DFT results

At the RPBE on rescaled r²SCAN geometries level, a freestanding nanowire (growth direction [110], diameter 0.8 nm) of hafnium nitride (Fm-3m, no. 225) (wire stoichiometry Hf7N7, 14 atoms in the 1D unit cell) (remark: this method missed its lab check on elements' work functions) shows a work function of 3.43 eV.
According to rev-vdW-DF2, N adatom overlayer on Al/Ru-terminated RuAl(110) (cell cross-section 1.01 nm^2) (remark: the surface itself rearranges; may be far too high, as forms that rebuild the surface were set aside) has a work function (14.8 per nm²) of 4.67 eV, a mean Bader charge per adsorbate (14.8 per nm²) of -1.59 e, a work function (15.8 per nm²) of 6.04 eV and a mean Bader charge per adsorbate (15.8 per nm²) of -1.09 e.
According to DFT (r2SCAN), a freestanding nanowire (growth direction [10-10], diameter 0.56 nm) of rhenium (P63/mmc, no. 194) (8 atoms/cell) (remark: this method missed its lab check on elements' work functions) has a work function of 3.90 eV.
At the PBEsol on rescaled r²SCAN geometries level, a substrate-free layer, 1.3 nm thick, parallel to the (110) plane of scandium trialuminide (Pm-3m, no. 221) (9 atomic planes, Al termination on each side, ordered Cl adsorption on the top surface at 4.2 atoms nm⁻²) (remark: this method missed its lab check on elements' work functions) shows a work function (mean of the top and bottom faces) of 4.22 eV.
According to r²SCAN+rVV10, TiSi2(C54)(001), rearranged from the bare surface, at 15.3 adsorbed N per nm² (1.57 nm^2 surface supercell) (remark: a rebuilt layer, which a real surface needn't reach) has a work function of 4.40 eV and a change in work function from the unmodified surface of -0.10 eV.
At the r²SCAN on rescaled PBEsol geometries level, a substrate-free layer, 1.13 nm thick, parallel to the (111) plane of platinum (Fm-3m, no. 225) (thickness: 5 atomic layers, adsorbate: H (ordered, top side only), coverage: 7.5 atoms/nm²) (remark: this method missed its lab check on elements' work functions) shows a work function (mean of the top and bottom faces) of 5.69 eV.
At the RPBE on rescaled r²SCAN geometries level, a freestanding nanowire (growth direction [110], diameter 0.79 nm) of tantalum carbide (Fm-3m, no. 225) (wire stoichiometry Ta7C7, 14 atoms in the 1D unit cell) (remark: this method missed its lab check on elements' work functions) shows a work function of 4.24 eV.
At the PBEsol on rescaled r²SCAN geometries level, a freestanding nanowire (growth direction [0001], diameter 0.61 nm) of Al3Cu2 (P-3m1, no. 164) (wire stoichiometry Al6Cu4, 10 atoms in the 1D unit cell) (remark: this method missed its lab check on elements' work functions; partly reconstructed from the ideal cut; counted from a Fermi level inside its gap) shows a work function of 4.26 eV.
At the RPBE//r²SCAN+rVV10 level, F-adsorbed ZrN(100) (θ = 14.3 F/nm², initially adsorbate-free surface) (0.84 nm^2 surface supercell) (remark: a rebuilt layer, which a real surface needn't reach; the slab may be too thin) shows a work function of 5.71 eV and a change in work function from the unmodified surface of 3.59 eV.
At the RPBE//r²SCAN+rVV10 level, the clean Nb(110) surface after uptake of 13.0 S atoms/nm² (0.92 nm^2 surface supercell) (remark: a rebuilt layer, which a real surface needn't reach; r2SCAN+rVV10 missed its lab check on level shifts) shows a work function of 3.94 eV and a change in work function from the unmodified surface of -0.44 eV.
According to PBEsol on rescaled r²SCAN geometries, a free-standing 0.8 nm thick (10-10) film of Pd2Al3 (P-3m1) (7 atomic layers, both faces Al-terminated) (remark: this method missed its lab check on elements' work functions) has a work function of 4.02 eV.
At the DFT (r2SCAN) level, a free-standing 0.47 nm diameter [110] nanowire of Al3Ti (I4/mmm) (D022 structure, 6 atoms per repeat, as Al4Ti2) (remark: this method missed its lab check on elements' work functions; partly reconstructed from the ideal cut; magnetic here, unlike the bulk, perhaps spuriously; counted from a Fermi level inside its gap) shows a work function of 4.13 eV.
At the RPBE on rescaled r²SCAN geometries level, a free-standing 1.49 nm thick (11-20) film of Al3Ir (P63/mmc) (7 atomic layers) (remark: this method missed its lab check on elements' work functions) shows a work function of 4.41 eV.
At the RPBE on rescaled r²SCAN geometries level, a free-standing 1.91 nm thick (110) film of ScAl (Pm-3m) (8 atomic layers) (remark: this method missed its lab check on elements' work functions) shows a work function of 3.47 eV.
At the RPBE//r²SCAN+rVV10 level, initially bare Ag(111), after adsorbing 13.9 N per nm² (0.86 nm² cell) (remark: a rebuilt layer, which a real surface needn't reach; r2SCAN+rVV10 missed its lab check on level shifts; the slab may be too thin) shows a work function of 5.66 eV and a change in work function from the unmodified surface of 1.40 eV.
At the rev-vdW-DF2 level, an adlayer of Cp on Si-terminated Mo5Si3(110) (1.68 nm² cell) shows a work function (2.4 per nm²) of 4.36 eV, a mean Bader charge per adsorbate (2.4 per nm²) of -1.16 e, a work function (3.0 per nm²) of 4.36 eV, a mean Bader charge per adsorbate (3.0 per nm²) of -1.03 e, a work function (3.6 per nm²) of 4.23 eV and a mean Bader charge per adsorbate (3.6 per nm²) of -0.82 e.
At the r²SCAN+rVV10 level, the clean Rh(111) surface after uptake of 4.0 Cl atoms/nm² (0.75 nm^2 surface supercell) (remark: r2SCAN+rVV10's magnetism here may be an artefact; this method missed its lab check on level shifts) shows a work function of 5.15 eV and a change in work function from the unmodified surface of -0.09 eV.
According to PBEsol on rescaled r²SCAN geometries, a free-standing 1.13 nm thick (11-20) film of MoP (P-6m2) (7 atomic layers, with 5.6 F atoms/nm² adsorbed in an ordered layer on the top face) (remark: this method missed its lab check on elements' work functions) has a work function (mean of the top and bottom faces) of 5.32 eV.
At the DFT (PBEsol) level, a substrate-free layer, 2.2 nm thick, parallel to the (111) plane of nickel (Fm-3m, no. 225) (11-layer slab) (remark: this method missed its lab check on elements' work functions) shows a work function of 5.22 eV.
According to PBEsol on rescaled r²SCAN geometries, a substrate-free layer, 1.17 nm thick, parallel to the (001) plane of tantalum arsenide (I41md, no. 109) (asymmetric slab of 8 atomic layers, ordered H adlayer (8.4 atoms/nm²) on the Ta-terminated top surface) (remark: this method missed its lab check on elements' work functions) has a work function (mean of the top and bottom faces) of 5.18 eV.
According to RPBE//r²SCAN+rVV10, the clean W(110) surface after uptake of 1.2 N atoms/nm² (0.85 nm^2 surface supercell) (remark: r2SCAN+rVV10 missed its lab check on level shifts) has a work function of 4.72 eV and a change in work function from the unmodified surface of 0.08 eV.
At the rev-vdW-DF2 level, an adlayer of Cp on Mo/Si-terminated tetragonal MoSi2(110) (1.61 nm² cell) shows a work function (0.6 per nm²) of 4.05 eV, a mean Bader charge per adsorbate (0.6 per nm²) of -0.31 e, a work function (1.2 per nm²) of 3.74 eV, a mean Bader charge per adsorbate (1.2 per nm²) of -0.34 e, a work function (1.9 per nm²) of 3.62 eV and a mean Bader charge per adsorbate (1.9 per nm²) of -0.63 e.
According to RPBE on rescaled r²SCAN geometries, a substrate-free layer, 0.21 nm thick, parallel to the (110) plane of purple plague (Fm-3m, no. 225) (1-atom-thick layer) (remark: this method missed its lab check on elements' work functions) has a work function of 4.09 eV.
According to DFT (r2SCAN), a substrate-free layer, 1.62 nm thick, parallel to the (10-10) plane of niobium disilicide (P6222, no. 180) (23 atomic planes, both surfaces truncated at the Si plane 0.66 Å above the next Si plane) (remark: this method missed its lab check on elements' work functions) has a work function of 4.41 eV.